{"compound": "IrTaO4", "space_group": "I41md", "method": "HSE06", "volume [Å³ per atom]": 11.3}
{"compound": "Ca6Cd2As2S5", "space_group": "R-3m", "method": "r²SCAN+rVV10", "volume [Å³ per atom]": 23.3}